Calculations on BaCoWO6 (C2) with r2SCAN+U yield a number of 5p electrons per barium atom in filled states of 5.9, a barycentre of the filled part of the Ba 5p band referenced to the valence band edge Ev of -10.12 eV, a number of 3d electrons per cobalt atom in filled states of 6.9, a barycentre of the filled part of the Co 3d band referenced to the valence band edge Ev of -3.22 eV, a number of 5d electrons per tungsten atom in filled states of 2.9 and a barycentre of the filled part of the W 5d band referenced to the valence band edge Ev of -4.13 eV.
With DFT-r2SCAN, we obtain for Rb2Al2O(PO4)2 (P-1) a number of 2p electrons per oxygen atom in filled states of 5.1 and a barycentre of the filled part of the O 2p band referenced to the valence band edge Ev of -2.49 eV.
Calculations on Sn4OF6 (P212121) with DFT-r2SCAN yield a number of 2p electrons per fluorine atom in filled states of 5.6 and a barycentre of the filled part of the F 2p band referenced to the valence band edge Ev of -4.38 eV.
With r2SCAN+rVV10, we obtain for Ba2CrS4 (Pnma) a number of 5p electrons per barium atom in filled states of 6.0, a barycentre of the filled part of the Ba 5p band referenced to the valence band edge Ev of -12.97 eV, a number of 3d electrons per chromium atom in filled states of 4.8, a barycentre of the filled part of the Cr 3d band referenced to the valence band edge Ev of -2.94 eV, a number of 3p electrons per sulfur atom in filled states of 5.0 and a barycentre of the filled part of the S 3p band referenced to the valence band edge Ev of -2.78 eV.
Calculations on La2RhZnIn (P21/m) with DFT-r2SCAN yield a number of 3d electrons per zinc atom in filled states of 9.9, an occupied Zn 3d band centre relative to EF of -7.22 eV, a number of 5s electrons per indium atom in filled states of 1.3, an occupied In 5s band centre relative to EF of -5.43 eV, a number of 5p electrons per indium atom in filled states of 2.6 and an occupied In 5p band centre relative to EF of -1.56 eV.
Calculations on NiFe2Ti3(PO4)6 (P1) with r2SCAN+U yield a number of 3d electrons per nickel atom in filled states of 8.2, a barycentre of the filled part of the Ni 3d band referenced to the valence band edge Ev of -2.55 eV, a number of 3d electrons per iron atom in filled states of 6.1, a barycentre of the filled part of the Fe 3d band referenced to the valence band edge Ev of -3.55 eV, a number of 3d electrons per titanium atom in filled states of 1.9 and a barycentre of the filled part of the Ti 3d band referenced to the valence band edge Ev of -5.35 eV.
Calculations on Sc3Ag4Sn4 (Immm) with DFT-r2SCAN yield a number of 5p electrons per tin atom in filled states of 3.4 and an occupied Sn 5p band centre relative to EF of -2.90 eV.
With DFT-r2SCAN, we obtain for gamma-pentaniobium trisilicide a number of 4d electrons per niobium atom in filled states of 4.3, an occupied Nb 4d band centre relative to EF of -2.42 eV, a number of 3p electrons per silicon atom in filled states of 2.8 and an occupied Si 3p band centre relative to EF of -3.53 eV.
With r2SCAN+rVV10, we obtain for Sr2SnSe2S2 (P21/m) a number of 5s electrons per tin atom in filled states of 1.2, a barycentre of the filled part of the Sn 5s band referenced to the valence band edge Ev of -8.52 eV, a number of 5p electrons per tin atom in filled states of 2.1, a number of 4p electrons per selenium atom in filled states of 4.9, a barycentre of the filled part of the Se 4p band referenced to the valence band edge Ev of -1.74 eV and a number of 3p electrons per sulfur atom in filled states of 5.0.
Calculations on BaLaPt2As2 (P-3m1) with DFT-r2SCAN yield a number of 5p electrons per barium atom in filled states of 6.0, an occupied Ba 5p band centre relative to EF of -13.37 eV, a number of 5d electrons per lanthanum atom in filled states of 1.9, an occupied La 5d band centre relative to EF of -2.90 eV, a number of 4f electrons per lanthanum atom in filled states of 0.2 and an occupied La 4f band centre relative to EF of -1.83 eV.
Calculations on Mg4Pd2Pt (R-3m) with DFT-r2SCAN yield a number of 4d electrons per palladium atom in filled states of 9.7, an occupied Pd 4d band centre relative to EF of -3.14 eV, a number of 5d electrons per platinum atom in filled states of 9.5 and an occupied Pt 5d band centre relative to EF of -3.21 eV.
Calculations on Ag3BiTe4 (Pmn21) with r2SCAN+rVV10 yield a number of 4d electrons per silver atom in filled states of 9.8, an occupied Ag 4d band centre relative to EF of -4.16 eV, a number of 6s electrons per bismuth atom in filled states of 1.8, an occupied Bi 6s band centre relative to EF of -11.39 eV, a number of 6p electrons per bismuth atom in filled states of 2.7 and a number of 5s electrons per tellurium atom in filled states of 1.8.